Calculated properties

GGA-PBEsol run on WMoTeSe3, sheet finished: ΔE_mix vs. isostructural 2D WMoTe₄ and 2D WMoSe₄ = -20.62 meV/atom